crystal & symmetry & system & functional & remark & result \\
\hline
intralayer Al interstitial in free-standing monolayer 2H-WSe$_2$ & - & - & hybrid DFT (HSE06) & the same atoms are lower as another defect; such values missed their lab check & transition level above valence band (+1/0) 0.30 eV; transition level below conduction band (+1/0) 1.77 eV; transition level relative to the vacuum level (+1/0) -5.17 eV; transition level above valence band (0/-1) 1.23 eV; transition level below conduction band (0/-1) 0.84 eV; transition level relative to the vacuum level (0/-1) -4.24 eV \\
strained Si$_{0.5}$Ge$_{0.5}$(001)-(2×1):H, lattice-matched in plane to Si (strain −2.0%) & - & reaction H(g) + H* → H2(g) (abstraction by a radical) at a surface Si atom, 2.36 nm² cell & HSE06-D3(BJ)//r2SCAN+rVV10 with a CCSD(T) cluster correction & not checked against measurements; one random arrangement of the alloy & reaction energy (from the separated reactants to the separated products) -1.10 eV; reaction energy (from the separated reactants to the adsorbed products, before desorption) -1.13 eV; desorption energy of the gaseous product 0.03 eV \\
In-Ga-O in the amorphous phase (In:Ga at. ratio 1:1) & - & O atom (bonded to 3 In and 1 Ga at 1.88 to 2.40 Å), defect-free, quenched sample 2 & HSE06 on r2SCAN geometries & such values missed their lab check; a learned potential made the glass & quadrupole coupling C_Q of ¹⁷O -2.30 MHz \\
pseudomorphic Rh on bare cubic TaN(100) & - & - & rev-vdW-DF2 & the same calculation in r2SCAN+rVV10 missed its lab check on wetting; depends on the slab's thickness, as the crystal is unstable; includes a change of the substrate itself; a soft, vacancy-free slab, unlike the real crystal; the slab's layers can slide, which moves energies by 0.2 eV & energy per atom to add monolayer 1 from the unstrained bulk metal (negative if it wets) 0.33 eV; change in surface energy from the first monolayer, against the bulk metal 0.55 J/m²; binding energy per atom of the first monolayer against free atoms (positive if bound) 5.78 eV \\
Mn_3 on single-layer MoS$_2$ & - & - & r2SCAN+rVV10 & this method missed its lab check; reactions weren't searched for, so a lower one may exist & energy of a form that breaks surface bonds, relative to the lowest intact form -2.33 eV \\
magnesium interstitial in amorphous LaAlO$_3$ & - & charge +2, mean over cells & HSE06 on r2SCAN geometries & not checked against measurements; a learned potential made the glass; a lower path may be missing & barrier to migrate 10 Å from its lowest site 2.88 eV \\
(111)-oriented polar orthorhombic Hf$_{0.5}$Zr$_{0.5}$O$_2$ (space group Pca2_1) between short-circuited (0001)-oriented ruthenium electrodes & - & 6 cation planes thick, ordered alloy, hcp Ru strained to fit the film, abrupt single-domain model, polarization counted from cubic fluorite, with 1 O added for each outermost cation at its top interface, polarized toward the top interface & LDA on r2SCAN+rVV10 geometries & the same calculation in HSE06 missed its lab check & electron barrier (interface that the polarization points away from) 1.57 eV; electron barrier (interface that the polarization points toward) 2.23 eV; hole barrier (interface that the polarization points away from) 2.41 eV; hole barrier (interface that the polarization points toward) 1.75 eV \\
amorphous InGaZnO_x (In/Ga/Zn molar ratio 2/2/1) & - & In atom (bonded to 5 O at 2.05 to 2.57 Å), defect-free, quenched sample 2 & DFT (r2SCAN) & such values missed their lab check, which had only other elements; a learned potential made the glass & quadrupole coupling C_Q of ¹¹⁵In 256 MHz; field-gradient asymmetry η 0.52 \\
amorphous HfO2 with 6.7 OH per nm² & - & reaction Hf(NMe2)4 → HfC8H24N4(H)* (in which the surface's O-H bond parts, with what it took from the surface in brackets; Hf(NMe2)4 = tetrakis(dimethylamido)hafnium) at a full inhibitor layer of butylphosphonic acid (bound by BuPO3H2 + OH* → PC4H10O3* + H2O; 3.3 per nm²), less one molecule per cell,, 1.19 nm² cell, gas at 10 Pa & transition-state theory on rev-vdW-DF2//r2SCAN+rVV10 & not checked against measurements; from a constrained structure, not a true saddle; one patch of a glass that a learned potential made; the product can fall back, so it assumes a further step that takes 1 s; with estimated vibrations & log10 of the net rate per site in s⁻¹, ignoring competing reactions (150 °C) -5.2; log10 of the net rate per site in s⁻¹, ignoring competing reactions (250 °C) -8.2; log10 of the net rate per site in s⁻¹, ignoring competing reactions (350 °C) -10.2 \\
C & Fd-3m & Ni on C's site & DFT (r2SCAN) & this charge state isn't settled & Bader charge of the Ni atom (defect charge 0) 0.64 e \\
zinc blende GaN with Li on 12.5% of the cation sites and Nb on 12.5% of the cation sites & - & stress-free, one quasi-random Ga36Li6Nb6N48 cell & DFT-LDA & not checked against measurements & lattice constant a 4.502 Å \\
amorphous InGaZnO_x (In/Ga/Zn molar ratio 4/1/1) & - & Ga atom (bonded to 5 O; 3.59 Å from the defect) at an O vacancy holding one H (charge -1; as H on metal; the missing O was bonded to 2 In, 1 Ga and 1 Zn; nearest metals Zn at 1.8 Å, In at 1.8 Å, Zn at 2.5 Å, In at 2.7 Å and In at 3.5 Å) & DFT (r2SCAN) & not checked against measurements; a learned potential made the glass; it may ionize in a larger cell; metals trap two of the electrons, and in HSE06 such forms are almost never as stable as charge +1; without the cell's charged background, about 0.2 eV higher per unit of positive charge; with the core hole its sign may differ & initial-state Ga 1s binding-energy shift (relative to its element's mean in the defect-free film) 0.01 eV; initial-state Ga 1s binding-energy shift (relative to the same atom without the defect) 0.06 eV \\